DFT results

Q: What does LDA give for NbCu₂Ag (P4/mmm, tetragonal)?
A: The volume is 13.9 Å³/atom.

Task: estimate the GGA-PBEsol result for RuCu₈ (I4/mmm, tetragonal).
Answer: volume 11.6 Å³/atom

Q: What does LDA give for Pb6S5Se (P-3m1)?
A: The volume is 24.9 Å³/atom.

Q: What does r²SCAN give for BeAg2IBr3 (Cm)?
A: The volume is 31.1 Å³/atom.

Task: estimate the MACE-MPA-0 (machine-learned potential) result for MgB₂GeO₆ (R3̄, rhombohedral) (+4.5% biaxial strain in the (11-20) plane).
Answer: volume 9.7 Å³/atom

Q: What does HSE give for InFeBr₆ (P1̄, triclinic)?
A: The volume is 28.2 Å³/atom.

Q: What does r2SCAN+rVV10 give for Ga3Al2P3Sb2 (R3m)?
A: The volume is 23.5 Å³/atom.

Q: What does SevenNet-l3i5 (machine-learned potential) give for HgSn2ZnSe4 (C2/m) (remark: doubtful: it relaxed to a cell whose proportions differ from the given one's by over 8%)?
A: The volume is 26.3 Å³/atom.